Calculated properties

formula; symmetry; system; method; result
WTaN; P4/nmm; -; r2SCAN meta-GGA; "lattice parameter a 3.086 angstrom; lattice parameter c 7.863 angstrom; mass per unit volume 16.80 g cm⁻³; mean NN distance 2.199 angstrom; mean shortest distance from W to any other atom 2.195 angstrom"
GaIn3BP2As3; C2; -; MACE-MPA-0 (machine-learned potential); "polycrystalline shear modulus in the Voigt-Reuss-Hill approximation 27.77 GPa; Young's modulus (Voigt–Reuss–Hill average) 72.84 GPa; largest normal-mode wavenumber at the simulation cell's Brillouin-zone center 416.0 cm^-1; ΔE_mix vs. Imm2 In3Ga2P2As3 and Imm2 In3B2P2As3 2.402 meV atom⁻¹; Poisson's ratio (Voigt–Reuss–Hill average) 0.312; empirically predicted hardness HV 4.193 GPa"
CaCl2; -; (101)-oriented film, thickness: approx. 14 Å; DFT (PBEsol); electron affinity χ 2.2 eV
CsPbTlCl6; P312; (11-20) surface, 7.2 Å film; r2SCAN meta-GGA; ionization energy 7.3 eV
Mg4IrPtSi2; P-6m2; -; DFT (PBEsol); formation enthalpy -0.6 eV atom⁻¹
TiAl3-type Pd3Ta; -; -; HSE06 hybrid DFT; density of states N(E) averaged over approximately EF ± 0.4 eV 0.280 states/eV per atom
CoTeBr; R3m; -; DFT (PBEsol); calculated energy gap 0.6 eV
PdCoTi4; P4/mmm; neutral vacant titanium site (13-fold site), relative to the pure elements, supercell of 24 atoms; PET-OMat-S (machine-learned potential); E_form 2.9 eV